## gaseous Ag(CO), name: carbonylsilver
ωB97M-V//ωB97X-D3(BJ) results
Ag 5s character of the excess-electron orbital in the fragmented anion: 96 %
root-mean-square (RMS) radius of the attached electron's orbital in the fragmented anion: 2.3 Å